scalar-relativistic r²SCAN run on isolated neutral Nb–Xe diatomic system, different orbitals for different spins, lowest state found finished: Nα − Nβ at R = 0.8 Å = 1, Nα − Nβ at R = 0.9 Å = 3, Nα − Nβ at R = 1 Å = 3, Nα − Nβ at R = 1.1 Å = 3, Nα − Nβ at R = 1.2 Å = 1, Nα − Nβ at R = 1.3 Å = 3
scalar-relativistic LDA run on isolated neutral Li–Cs diatomic system, different orbitals for different spins, lowest state found (remark: unlike r2SCAN's) finished: Nα − Nβ at R = 0.1 Å = 2, Nα − Nβ at R = 0.9 Å = 0.00, Nα − Nβ at R = 1 Å = 0.00, Nα − Nβ at R = 1.1 Å = 0.00, Nα − Nβ at R = 1.2 Å = 0.00, Nα − Nβ at R = 1.3 Å = 0.00
scalar-relativistic r²SCAN run on isolated neutral Mo–Pt diatomic system, different orbitals for different spins, lowest state found finished: Nα − Nβ at R = 1.4 Å = 2, Nα − Nβ at R = 1.5 Å = 2, Nα − Nβ at R = 1.6 Å = 2, Nα − Nβ at R = 1.8 Å = 4, Nα − Nβ at R = 2 Å = 4, Nα − Nβ at R = 2.2 Å = 4
scalar-relativistic r²SCAN run on an isolated pair of neutral Ar and Se atoms, lowest electronic state found, spin-unrestricted finished: Nα − Nβ at R = 0.5 Å = 4, Nα − Nβ at R = 0.6 Å = 4, Nα − Nβ at R = 0.7 Å = 4, Nα − Nβ at R = 0.8 Å = 0.00, Nα − Nβ at R = 0.9 Å = 0.00, Nα − Nβ at R = 1 Å = 0.00
scalar-relativistic r²SCAN run on isolated neutral Ar–Ta diatomic system, different orbitals for different spins, lowest state found finished: Nα − Nβ at R = 1.3 Å = 3, Nα − Nβ at R = 1.4 Å = 3, Nα − Nβ at R = 1.5 Å = 3, Nα − Nβ at R = 1.6 Å = 3, Nα − Nβ at R = 1.8 Å = 3, Nα − Nβ at R = 2 Å = 3
scalar-relativistic Hartree-Fock run on isolated neutral P–Cr diatomic system, different orbitals for different spins, lowest state found (remark: unlike r2SCAN's) finished: Nα − Nβ at R = 1.4 Å = 5
scalar-relativistic r²SCAN run on isolated neutral V–Y diatomic system, different orbitals for different spins, lowest state found finished: Nα − Nβ at R = 1.8 Å = 2
scalar-relativistic r²SCAN run on isolated neutral Zn–Kr diatomic system, different orbitals for different spins, lowest state found finished: Nα − Nβ at R = 3.25 Å = 0.00, Nα − Nβ at R = 3.5 Å = 0.00
scalar-relativistic r²SCAN run on isolated neutral Cl–Ir diatomic system, different orbitals for different spins, lowest state found finished: Nα − Nβ at R = 1.3 Å = 2, Nα − Nβ at R = 1.4 Å = 2, Nα − Nβ at R = 1.5 Å = 2, Nα − Nβ at R = 1.6 Å = 2, Nα − Nβ at R = 1.8 Å = 2, Nα − Nβ at R = 2 Å = 2
scalar-relativistic Hartree-Fock run on isolated neutral C–Lu diatomic system, different orbitals for different spins, lowest state found (remark: unlike r2SCAN's) finished: Nα − Nβ at R = 0.25 Å = 3, Nα − Nβ at R = 1.6 Å = 3
scalar-relativistic r²SCAN run on isolated neutral Os–Pb diatomic system, different orbitals for different spins, lowest state found finished: Nα − Nβ at R = 1.1 Å = 0.00, Nα − Nβ at R = 1.2 Å = 0.00, Nα − Nβ at R = 1.3 Å = 0.00, Nα − Nβ at R = 1.4 Å = 0.00, Nα − Nβ at R = 1.5 Å = 0.00, Nα − Nβ at R = 1.6 Å = 2
scalar-relativistic MP2 run on isolated neutral Mg–Sc diatomic system, different orbitals for different spins, lowest state found (remark: less sure, as one determinant describes the pair poorly; unlike r2SCAN's) finished: Nα − Nβ at R = 2.8 Å = 1
scalar-relativistic r²SCAN run on isolated neutral Hf–Re diatomic system, different orbitals for different spins, lowest state found finished: Nα − Nβ at R = 0.6 Å = 1, Nα − Nβ at R = 0.7 Å = 1, Nα − Nβ at R = 0.8 Å = 1, Nα − Nβ at R = 0.9 Å = 1, Nα − Nβ at R = 1 Å = 1, Nα − Nβ at R = 1.1 Å = 1
scalar-relativistic r²SCAN run on isolated neutral As–Sb diatomic system, different orbitals for different spins, lowest state found finished: Nα − Nβ at R = 0.3 Å = 0.00, Nα − Nβ at R = 0.35 Å = 0.00, Nα − Nβ at R = 0.4 Å = 2, Nα − Nβ at R = 0.45 Å = 4, Nα − Nβ at R = 0.6 Å = 2, Nα − Nβ at R = 0.7 Å = 0.00
scalar-relativistic LDA run on isolated neutral Co–Nb diatomic system, different orbitals for different spins, lowest state found (remark: unlike r2SCAN's) finished: Nα − Nβ at R = 1.1 Å = 2, Nα − Nβ at R = 1.2 Å = 2
scalar-relativistic Hartree-Fock run on an isolated pair of neutral Ar and Zn atoms, lowest electronic state found, spin-unrestricted (remark: unlike r2SCAN's) finished: Nα − Nβ at R = 0.35 Å = 2
scalar-relativistic r²SCAN run on an isolated pair of neutral Mn and Co atoms, lowest electronic state found, spin-unrestricted finished: Nα − Nβ at R = 1.2 Å = 2, Nα − Nβ at R = 1.3 Å = 2, Nα − Nβ at R = 1.4 Å = 4, Nα − Nβ at R = 1.5 Å = 4, Nα − Nβ at R = 1.6 Å = 4, Nα − Nβ at R = 1.8 Å = 6
scalar-relativistic r²SCAN run on isolated neutral Si–In diatomic system, different orbitals for different spins, lowest state found finished: Nα − Nβ at R = 0.25 Å = 1, Nα − Nβ at R = 0.3 Å = 3, Nα − Nβ at R = 0.35 Å = 1, Nα − Nβ at R = 0.4 Å = 1, Nα − Nβ at R = 0.45 Å = 1, Nα − Nβ at R = 0.5 Å = 1
scalar-relativistic ωB97M-V run on an isolated pair of neutral Be and Ca atoms, lowest electronic state found, spin-unrestricted (remark: unlike r2SCAN's) finished: Nα − Nβ at R = 0.125 Å = 2, Nα − Nβ at R = 0.3 Å = 0.00, Nα − Nβ at R = 2.4 Å = 0.00, Nα − Nβ at R = 2.6 Å = 0.00
scalar-relativistic r²SCAN run on isolated neutral Mg–Ta diatomic system, different orbitals for different spins, lowest state found finished: Nα − Nβ at R = 0.25 Å = 3, Nα − Nβ at R = 0.3 Å = 3, Nα − Nβ at R = 0.35 Å = 3, Nα − Nβ at R = 0.4 Å = 3, Nα − Nβ at R = 0.45 Å = 3, Nα − Nβ at R = 0.5 Å = 3
scalar-relativistic Hartree-Fock run on an isolated pair of neutral Br and Ir atoms, lowest electronic state found, spin-unrestricted (remark: unlike r2SCAN's) finished: Nα − Nβ at R = 2.2 Å = 4
scalar-relativistic r²SCAN run on isolated neutral V–Pd diatomic system, different orbitals for different spins, lowest state found finished: Nα − Nβ at R = 1.2 Å = 3, Nα − Nβ at R = 1.3 Å = 3, Nα − Nβ at R = 1.4 Å = 3, Nα − Nβ at R = 1.5 Å = 3, Nα − Nβ at R = 1.6 Å = 3, Nα − Nβ at R = 1.8 Å = 3
scalar-relativistic MP2 run on an isolated pair of neutral Cr and Zr atoms, lowest electronic state found, spin-unrestricted (remark: less sure, as one determinant describes the pair poorly; unlike r2SCAN's) finished: Nα − Nβ at R = 1.6 Å = 0.00
scalar-relativistic MP2 run on isolated neutral Xe–La diatomic system, different orbitals for different spins, lowest state found (remark: unlike r2SCAN's) finished: Nα − Nβ at R = 0.8 Å = 1, Nα − Nβ at R = 0.9 Å = 1, Nα − Nβ at R = 1.5 Å = 3, Nα − Nβ at R = 3 Å = 1, Nα − Nβ at R = 3.25 Å = 1, Nα − Nβ at R = 3.5 Å = 1
scalar-relativistic LDA run on isolated neutral P–Zr diatomic system, different orbitals for different spins, lowest state found (remark: unlike r2SCAN's) finished: Nα − Nβ at R = 1 Å = 1, Nα − Nβ at R = 1.3 Å = 1, Nα − Nβ at R = 1.4 Å = 1, Nα − Nβ at R = 1.5 Å = 1
scalar-relativistic r²SCAN run on isolated neutral Fe–Sn diatomic system, different orbitals for different spins, lowest state found (remark: spin-contaminated, so the true ground state's may differ) finished: Nα − Nβ at R = 0.3 Å = 0.00, Nα − Nβ at R = 1.4 Å = 2, Nα − Nβ at R = 1.5 Å = 2, Nα − Nβ at R = 1.6 Å = 2, Nα − Nβ at R = 1.8 Å = 2, Nα − Nβ at R = 2 Å = 2
scalar-relativistic r²SCAN run on isolated neutral Ir–Pt diatomic system, different orbitals for different spins, lowest state found finished: Nα − Nβ at R = 1.1 Å = 3, Nα − Nβ at R = 1.2 Å = 1, Nα − Nβ at R = 1.3 Å = 1, Nα − Nβ at R = 1.4 Å = 1, Nα − Nβ at R = 1.5 Å = 1, Nα − Nβ at R = 1.6 Å = 3
scalar-relativistic MP2 run on isolated neutral Ru–Xe diatomic system, different orbitals for different spins, lowest state found (remark: unlike r2SCAN's) finished: Nα − Nβ at R = 0.5 Å = 2, Nα − Nβ at R = 2.6 Å = 2
scalar-relativistic ωB97M-V run on an isolated pair of neutral Ge and W atoms, lowest electronic state found, spin-unrestricted (remark: unlike r2SCAN's) finished: Nα − Nβ at R = 2 Å = 2
scalar-relativistic r²SCAN run on isolated neutral Al–Sn diatomic system, different orbitals for different spins, lowest state found finished: Nα − Nβ at R = 0.2 Å = 1, Nα − Nβ at R = 0.25 Å = 1, Nα − Nβ at R = 0.3 Å = 3, Nα − Nβ at R = 0.35 Å = 1, Nα − Nβ at R = 0.45 Å = 1, Nα − Nβ at R = 0.5 Å = 1
scalar-relativistic r²SCAN run on isolated neutral Al–Ni diatomic system, different orbitals for different spins, lowest state found finished: Nα − Nβ at R = 0.5 Å = 3, Nα − Nβ at R = 0.6 Å = 3, Nα − Nβ at R = 0.7 Å = 3, Nα − Nβ at R = 0.8 Å = 3, Nα − Nβ at R = 1 Å = 1, Nα − Nβ at R = 1.1 Å = 1
scalar-relativistic CCSD(T) run on isolated neutral As–Mo diatomic system, different orbitals for different spins, lowest state found (remark: unlike r2SCAN's) finished: Nα − Nβ at R = 1.3 Å = 1